First-principles data

* amorphous SiO2 with 4.1×10¹⁴ OH/cm², reaction O-H* + HfCp(NMe2)3 → O-Hf(C5H5)(NMe2)2* + HNMe2 (HfCp(NMe2)3 = (cyclopentadienyl)tris(dimethylamido)hafnium) at a full inhibitor layer of butylphosphonic acid (bound by BuPO3H2 + OH* → PC4H10O3* + H2O; 3.4 per nm²), less one molecule per cell,, 1.45 nm² periodic slab model: rev-vdW-DF2//r2SCAN+rVV10 (remark: not checked against measurements; a spectator ligand has slipped on or left its metal; one patch of a glass that a learned potential made; the slab has a lower form) transition-state level, with the zero of energy at the separated reactants 0.34 eV, activation energy from the adsorbed state 1.28 eV, transition-state energy difference between the inhibited and uninhibited surfaces (inhibited − uninhibited, each at its best site) 1.80 eV, energy change of reaction from isolated reactants to adsorbed products 0.10 eV, overall reaction energy, separated reactants to separated products -0.14 eV